Simulation summary

We ran DFT-PBE on ZrFe2C [Fm-3m] (on the lattice of TiFe2C) and found that its magnetization M is 0.0 μB/atom.
When VSn4S9Se [P3m1] (-1.2% biaxial strain in the (0001) plane) is calculated with DFT (LDA), the magnetization M is 0.1 μB/atom.
We ran DFT-PBEsol on MnZn [Pm-3m] (+2% biaxial strain in the (110) plane, other dimensions held) and found that its magnetization M is 1.4 μB/atom.
We ran BLYP on CoCuHg2 [P4/mmm] and found that its magnetization M is 0.3 μB/atom.
When CsLiVO3 [Cmcm] is calculated with PBE+U, the magnetization M is 0.2 μB/atom.
We ran PBE+U on K2Cr6O13 [C2/m] and found that its magnetization M is 0.6 μB/atom.
When monoclinic triiron tetraselenide (spins ferromagnetic) is calculated with DFT-HSE06, the magnetization M is 1.1 μB/atom. When Fe3Se4 (ordered NiAs type, C2/m) is measured, the saturation moment per atom is 0.0986 μB.
When RuCoNi [P2_1/m] (+0.5% biaxial strain in the (100) plane) is calculated with DFT-PBE, the magnetization M is 0.5 μB/atom.
We ran LAK on TiVO4 [P-42_1m] (+1.5% biaxial strain in the (001) plane) and found that its magnetization M is 0.2 μB/atom.
When CdMnAsCl [R3m] (-2% biaxial strain in the (10-10) plane) is calculated with DFT-PBE (remark: not the ground state), the magnetization M is 1.2 μB/atom.
When Cu3Fe2Ni5 [P4/mmm] is calculated with WC, the magnetization M is 0.8 μB/atom.
When cadmium selenochromite spinel (-2% uniaxial strain along [111]) is calculated with DFT-r2SCAN, the magnetization M is 0.9 μB/atom. Measurements on CdCr2Se4 (spinel, Fd-3m) find a saturation moment per atom of 0.849 μB (single crystal, 4.2 K, flux grown).
When K2Na2Mn3O6 [P-1] is calculated with PBE+U, the magnetization M is 0.0 μB/atom.
We ran DFT-PBE on MnFeO2 [I41/amd] and found that its magnetization M is 2.1 μB/atom.
When neodymium iridate [Fd-3m] (+1.5% biaxial strain in the (001) plane) is calculated with DFT-PBE, the magnetization M is 0.5 μB/atom.
When Mn5FeSn2 [Amm2] is calculated with DFT-r2SCAN, the magnetization M is 2.2 μB/atom.